Calculated properties

Formula, Space group, System, Functional, Average transverse strain [%]
Sr3CrN3, P63/m, +3% uniaxial strain along [1-100], GGA-PBE, -0.462
intermetallic CoFeNi2, "P4mm, No. 99", +2% [001] uniaxial strain, GGA-PBE, -0.662